Simulation summary

At the PBEsol level, an antimony dopant on a selenium site (site 7 of 7) in Nb2W2SSe7 (Pm) (14.3% Sb) shows a near-Fermi-level density of states (DOS, window half-width ≈ 0.4 eV) of 0.366 states/eV per atom.

At the vdW-DF-C09 level, a phosphorus dopant on a sulfur site (site 3 of 4) in MoVS4 (P-3m1) (4.17% P) shows a near-Fermi-level density of states (DOS, window half-width ≈ 0.4 eV) of 0.345 states/eV per atom, a spin polarization near the Fermi level of -5.96 %, a total spin moment per cell of 3.821 μB and a maximum local spin moment of 0.623 μB.